First-principles data

DFT (PBE) run on Ba2Cd2BiAsF2 (P4mm), +0.5% (001) biaxial strain finished: a-axis lattice constant = 4.599 angstrom, c-axis lattice parameter = 9.804 angstrom, mass per unit volume = 6.579 g/cm3, average nearest-neighbor distance = 2.790 angstrom, minimum first-shell coordination distance d_min of Bi = 3.008 angstrom, longest Bi–neighbour distance in the first coordination sphere = 3.008 angstrom
DFT (PBEsol) run on ZrNbC2 (R-3m) finished: average volume per atom = 11.8 Å³ per atom
SevenNet-0 (machine-learned potential) run on TaW2 (Fmmm), +1.5% (001) biaxial strain finished: average volume per atom = 17.0 Å³ per atom
DFT (PBE) run on Li2TaNbO6 (C2), uniaxial [001] strain of +0.5% (remark: doubtful) finished: hole effective mass m_h* harmonically averaged over directions = 1.520 m0